First-principles data

r²SCAN+U gives cubic Ba<sub>2</sub>NiIrO<sub>6</sub> [Fm-3m] (at 300 K) a median mean free path (MFP) of heat-conducting phonons of 33 nm, a median v<sub>g</sub> (heat carriers) of 2.7 km s⁻¹ and a κ-weighted median phonon relaxation time of 13 ps.

DFT (r2SCAN) predicts that rhombohedral Gd<sub>6</sub>MoO<sub>12</sub> [R-3] (at 600 K) has a median mean free path (MFP) of heat-conducting phonons of 19 nm, a median v<sub>g</sub> (heat carriers) of 2.7 km s⁻¹ and a κ-weighted median phonon relaxation time of 5.0 ps.

r²SCAN+U gives monoclinic SrNiP<sub>2</sub>O<sub>7</sub> [P2<sub>1</sub>/c] (at 300 K) a median mean free path (MFP) of heat-conducting phonons of 31 nm, a median v<sub>g</sub> (heat carriers) of 2.9 km s⁻¹ and a κ-weighted median phonon relaxation time of 8.5 ps.

r²SCAN+rVV10 predicts that orthorhombic ordered BaSe<sub>0.2</sub>S<sub>0.8</sub> [Immm] (at 300 K) has a median mean free path (MFP) of heat-conducting phonons of 72 nm, a median v<sub>g</sub> (heat carriers) of 1.9 km s⁻¹ and a κ-weighted median phonon relaxation time of 30 ps.

DFT (r2SCAN) predicts that Co3InSnS2 [R-3m] (at 600 K) has a median mean free path (MFP) of heat-conducting phonons of 6.3 nm, a median v<sub>g</sub> (heat carriers) of 2.5 km s⁻¹ and a κ-weighted median phonon relaxation time of 2.8 ps.

DFT (r2SCAN) gives monoclinic Sr<sub>2</sub>AgBiO<sub>6</sub> [P2<sub>1</sub>/c] (at 300 K) a median mean free path (MFP) of heat-conducting phonons of 39 nm, a median v<sub>g</sub> (heat carriers) of 2.3 km s⁻¹ and a κ-weighted median phonon relaxation time of 14 ps.

r²SCAN+U predicts that SrFe2(SO3)4 [P2/m] (at 600 K) has a median mean free path (MFP) of heat-conducting phonons of 9.0 nm, a median v<sub>g</sub> (heat carriers) of 3.0 km s⁻¹ and a κ-weighted median phonon relaxation time of 2.8 ps.

DFT (r2SCAN) predicts that hexagonal AgCuAl<sub>2</sub>O<sub>4</sub> [P-6m2] (at 600 K) has a median mean free path (MFP) of heat-conducting phonons of 14 nm, a median v<sub>g</sub> (heat carriers) of 4.8 km s⁻¹ and a κ-weighted median phonon relaxation time of 2.7 ps.

DFT (r2SCAN) predicts that orthorhombic SrCaPb [Pnma] (at 600 K) has a median mean free path (MFP) of heat-conducting phonons of 11 nm, a median v<sub>g</sub> (heat carriers) of 1.7 km s⁻¹ and a κ-weighted median phonon relaxation time of 6.5 ps.

DFT (r2SCAN) gives ZrVO4F [C2/m] (at 300 K) a median mean free path (MFP) of heat-conducting phonons of 4.8 nm, a median v<sub>g</sub> (heat carriers) of 3.1 km s⁻¹ and a κ-weighted median phonon relaxation time of 1.5 ps.

r²SCAN+U predicts that monoclinic BaMn<sub>2</sub>O<sub>4</sub> [P2<sub>1</sub>/m] (at 300 K) has a median mean free path (MFP) of heat-conducting phonons of 9.8 nm, a median v<sub>g</sub> (heat carriers) of 3.1 km s⁻¹ and a κ-weighted median phonon relaxation time of 3.5 ps.

DFT (r2SCAN) gives monoclinic AlNbO<sub>4</sub> (at 600 K) a median mean free path (MFP) of heat-conducting phonons of 23 nm, a median v<sub>g</sub> (heat carriers) of 3.7 km s⁻¹ and a κ-weighted median phonon relaxation time of 5.1 ps.

DFT (r2SCAN) predicts that tetragonal Al<sub>2</sub>MoO<sub>6</sub> [P4<sub>2</sub>/mnm] (at 300 K) has a median mean free path (MFP) of heat-conducting phonons of 31 nm, a median v<sub>g</sub> (heat carriers) of 4.5 km s⁻¹ and a κ-weighted median phonon relaxation time of 6.1 ps.

DFT (r2SCAN) predicts that Sc3RhO6 [R-3] (at 600 K) has a median mean free path (MFP) of heat-conducting phonons of 29 nm, a median v<sub>g</sub> (heat carriers) of 3.8 km s⁻¹ and a κ-weighted median phonon relaxation time of 6.9 ps.

r²SCAN+U gives tetragonal Ba<sub>5</sub>Sm<sub>8</sub>Mn<sub>4</sub>O<sub>21</sub> [I4/m] (at 600 K) a median mean free path (MFP) of heat-conducting phonons of 11 nm, a median v<sub>g</sub> (heat carriers) of 2.5 km s⁻¹ and a κ-weighted median phonon relaxation time of 4.0 ps.

DFT (r2SCAN) predicts that tetragonal TaO<sub>2</sub> [I4<sub>1</sub>/a] (at 600 K) has a median mean free path (MFP) of heat-conducting phonons of 18 nm, a median v<sub>g</sub> (heat carriers) of 2.7 km s⁻¹ and a κ-weighted median phonon relaxation time of 5.7 ps.